DFT results

optB88-vdW run on HfSnS3Se (P3m1), -1.2% uniaxial strain along [1-100] finished: hole mass (harmonic mean over directions) = 0.310 m_e
DFT (r2SCAN) run on Sc2PbSnO6 (R3), +6.75% shear strain between [1-100] and [11-20] finished: mean electron mass = 0.79 electron masses
vdW-DF run on orthorhombic barium nickel fluoride (BaNiF4) (No. 36), +1.5% strain along [100], no Poisson relaxation finished: net moment = 0.33 μB per atom
DFT (PBE) run on trigonal AlGa2P3 (No. 156) finished: lowest optical phonon at the zone centre (negative if imaginary) = 72.02 cm⁻¹